Computed values

C4H14Cl2N2O [C2/c] was studied in r²SCAN+rVV10 shifted to the HSE06 gap, where its photon energy hν at the 1 per micron onset of direct absorption equals 6.87 eV, its calculated absorption onset energy minus bandgap equals 0.08 eV, its photon energy hν at the 10 per micron onset of direct absorption equals 7.19 eV, its direct absorption coefficient at 589 nm equals 0.00 per μm and its photovoltaic efficiency limit of a 0.5 μm film from direct optical transitions equals 0.0 %.
Within r²SCAN+U shifted to the HSE06 gap, NaCaMoF6 [P-31c, no. 163] is found to have a photon energy hν at the 1 per micron onset of direct absorption of 6.71 eV, a calculated absorption onset energy minus bandgap of 2.14 eV, a photon energy hν at the 10 per micron onset of direct absorption of 7.90 eV, a direct absorption coefficient at 589 nm of 0.00 per μm and a photovoltaic efficiency limit of a 0.5 μm film from direct optical transitions of 0.0 %.
Within r²SCAN+U shifted to the HSE06 gap, BaNi2Sc8O15 [Cmc21, no. 36] is found to have a photon energy hν at the 1 per micron onset of direct absorption of 5.35 eV, a calculated absorption onset energy minus bandgap of 0.03 eV, a photon energy hν at the 10 per micron onset of direct absorption of 5.90 eV, a direct absorption coefficient at 589 nm of 0.00 per μm and a photovoltaic efficiency limit of a 0.5 μm film from direct optical transitions of 0.0 %.
Within r²SCAN shifted to the HSE06 gap, Ca2MgWO6 [I4/m, no. 87] is found to have a photon energy hν at the 1 per micron onset of direct absorption of 4.88 eV, a calculated absorption onset energy minus bandgap of 0.17 eV, a photon energy hν at the 10 per micron onset of direct absorption of 5.05 eV, a direct absorption coefficient at 589 nm of 0.00 per μm and a photovoltaic efficiency limit of a 0.5 μm film from direct optical transitions of 0.0 %.